DFT results

According to r²SCAN, Ti2Pd8Sb in C2/m, monoclinic has a nearest-neighbour Ti–Pd distance of 2.61 Å and a nearest-neighbour Pd–Sb distance of 2.71 Å.
According to r²SCAN, NiPd5Cu4 in P4/mmm has a maximum spin moment within an atomic sphere of 1.11 Bohr magnetons.
At the r²SCAN level, MgTiRhPt in F-43m, cubic shows an absorptive part of the interband relative permittivity at 3 eV of 15 and an absorptive part of the interband relative permittivity at 5 eV of 8.1.
According to r²SCAN, Mg6PtCu5 in Cmmm, orthorhombic has a C44 of 69.8 GPa, a C55 of 70.3 GPa and a C66 of 14.8 GPa.
According to r²SCAN, the 99Ru Mössbauer spectrum of Ba3ZnRu2O9 in P63/mmc has a Ru isomer shift relative to Ru metal of 0.02 mm/s, a quadrupolar coupling constant at the Ru nucleus of -0.05 mm/s, a Vzz(Ru) of -0.60 ×10²¹ V/m² and an EFG asymmetry parameter η at the Ru site of 0.00.
According to r²SCAN, Ca2MgPd5Zn2 in P4/mbm, tetragonal has a bulk resistivity times mean free path along the axis where the product is largest of 20.1 ×10⁻¹⁶ Ω m².
At the r²SCAN level, NaCd4As3 in R-3m, rhombohedral shows an average Bader volume of Na of 10.0 Å3, an average Bader volume of Cd of 22.7 Å3 and an average Bader volume of As of 31.9 Å3.
At the r²SCAN level, In4Sn3O12 in P-1, triclinic shows an effective electron mass at 9° to the [1−10] direction of 0.21 m_0 and an effective electron mass m*e (⊥ to that direction) of 0.20 m_0.